Y2OTe2 (Ibam) / r2SCAN+rVV10 shifted to the HSE06 gap / static refractive index n(0) 2.86 / ε∞ 8.15 / refractive index at 589 nm 3.56 / static electronic birefringence 0.210 / birefringence Δn at 589 nm 1.143 / direct-transition absorption onset at α = 1 × 10⁴ cm⁻¹ 2.05 eV